1. an isolated pair of neutral Ne and Ca atoms, lowest electronic state found, relative to the separate atoms: scalar-relativistic ωB97M-V (remark: not checked against measurements) interaction energy (0.125 Å apart) 10094.0 eV, interaction energy (0.15 Å apart) 7396.9 eV, interaction energy (0.2 Å apart) 4294.5 eV, interaction energy (0.25 Å apart) 2689.7 eV, interaction energy (0.3 Å apart) 1800.3 eV, interaction energy (0.35 Å apart) 1277.1 eV
2. isolated neutral F–Pb diatomic system, lowest potential curve found, separated-atom asymptote set to zero: scalar-relativistic MP2 (remark: not checked against measurements) interaction energy (0.35 Å apart) 3116.2 eV, interaction energy (0.4 Å apart) 2188.9 eV, interaction energy (0.45 Å apart) 1578.6 eV, interaction energy (0.5 Å apart) 1157.0 eV, interaction energy (0.6 Å apart) 645.9 eV, interaction energy (0.7 Å apart) 377.6 eV
3. isolated neutral K–Hf diatomic system, lowest potential curve found, separated-atom asymptote set to zero: scalar-relativistic PBE0 (remark: not checked against measurements; lacks spin-orbit coupling, which matters here) interaction energy (1.6 Å apart) 14.49 eV, interaction energy (1.8 Å apart) 7.033 eV, interaction energy (2 Å apart) 3.536 eV, interaction energy (2.2 Å apart) 1.842 eV, interaction energy (2.4 Å apart) 0.933 eV, interaction energy (2.6 Å apart) 0.396 eV
4. isolated neutral S–Ar diatomic system, lowest potential curve found, separated-atom asymptote set to zero: scalar-relativistic PBE0 (remark: not checked against measurements) interaction energy (0.45 Å apart) 938.4 eV, interaction energy (0.5 Å apart) 703.9 eV, interaction energy (0.6 Å apart) 428.0 eV, interaction energy (0.7 Å apart) 281.8 eV, interaction energy (0.8 Å apart) 191.5 eV, interaction energy (0.9 Å apart) 127.7 eV
5. an isolated pair of neutral Li and Os atoms, lowest electronic state found, relative to the separate atoms: scalar-relativistic MP2 (remark: not checked against measurements; lacks spin-orbit coupling, which matters here) interaction energy (1.3 Å apart) 7.015 eV, interaction energy (1.4 Å apart) 4.366 eV, interaction energy (1.5 Å apart) 2.580 eV, interaction energy (1.6 Å apart) 1.311 eV, interaction energy (1.8 Å apart) -0.283 eV, interaction energy (2 Å apart) -1.062 eV
6. isolated neutral N–Ne diatomic system, lowest potential curve found, separated-atom asymptote set to zero: scalar-relativistic ωB97M-V (remark: not checked against measurements) interaction energy (0.3 Å apart) 768.4 eV, interaction energy (0.35 Å apart) 539.2 eV, interaction energy (0.4 Å apart) 382.3 eV, interaction energy (0.45 Å apart) 274.0 eV, interaction energy (0.5 Å apart) 198.5 eV, interaction energy (0.6 Å apart) 107.7 eV
7. isolated neutral Mg–Zn diatomic system, lowest potential curve found, separated-atom asymptote set to zero: scalar-relativistic Hartree-Fock (remark: not checked against measurements) interaction energy (0.2 Å apart) 6885.3 eV, interaction energy (0.25 Å apart) 4390.0 eV, interaction energy (0.3 Å apart) 2869.9 eV, interaction energy (0.35 Å apart) 1942.4 eV, interaction energy (0.4 Å apart) 1359.1 eV, interaction energy (0.45 Å apart) 975.9 eV
8. an isolated pair of neutral V and Ni atoms, lowest electronic state found, relative to the separate atoms: scalar-relativistic Hartree-Fock (remark: not checked against measurements) interaction energy (1.8 Å apart) 4.909 eV, interaction energy (2 Å apart) 2.747 eV